First-principles data

Task: estimate the PBE result for ScY2AlO6 (P-6m2) (on the lattice of ScIn2AlO6).
Answer: bulk elastic modulus 199 GPa